[r2SCAN] PmUSn₃ [No. 51]: formation energy = -0.55 eV per atom
[r2SCAN+rVV10] YAu₂InSe₅ [No. 2]: formation energy = -0.79 eV per atom